Simulation summary

r2SCAN+rVV10 predicts that TaNbO5 (Pnma) has a mean atomic volume of 18 Å3/atom.

r2SCAN+rVV10 gives Ag2ZnSiSeS3 (Cm) a density of 4.74 g/cm³, a formation energy ΔE_cp relative to the most competing phases of 48 meV atom⁻¹ and a cohesive energy of 3.63 eV/atom.

r2SCAN+rVV10 predicts that the (100) surface plane of fcc In has an electron work function of 4.0 eV. When In (phase not stated) is measured, the work function is 4.12 eV (polycrystal or average over low-index faces).

DFT-HSE06 gives CaGe4O9 (C2) a theoretical band-gap energy of 5.2 eV.

B3LYP gives Zn3BeS4 (R3m) a mean atomic volume of 19 Å3/atom.

G0W0 from HSE06 gives Cd2MnTe3 (P3m1) (start: HSE06) a HSE06+G0W0 band gap of 2.34 eV, a minimum spin-conserving direct band gap (HSE06+G0W0) of 2.34 eV, an exchange splitting of the conduction band minimum from G0W0 on top of HSE06 of 0.00 eV and a VBM exchange splitting ΔE_ex (G₀W₀/HSE06) of 0.00 eV.

Boltzmann equation in PET-OMat, on a structure that the potential relaxed and DFT didn't predicts that ZnMnSnO4 (P4122) (temperature: 300) has a mode-averaged relative phonon linewidth ⟨Γ/ω⟩ (MLFF + BTE, 300 K) of 3.24 %, a ratio of coherences' conductivity κ_C to total lattice thermal conductivity at room temperature (Boltzmann equation, machine-learned force field) of 11.62 %, a relative contribution of four-phonon processes to the scattering of heat-carrying modes at room temperature, from the Boltzmann transport equation with a machine-learned potential of 7.4 % and a κ-weighted median phonon MFP (MLIP, BTE, 300 K) of 53.9 nm.

DFT-r2SCAN gives Cu2HgSnTeS3 (Cm) a density of 5.95 g/cm³, a formation energy ΔE_cp relative to the most competing phases of 70 meV atom⁻¹, a cohesive energy of 3.14 eV/atom and an electronic DOS g(E_F) of 0.01 per eV per atom.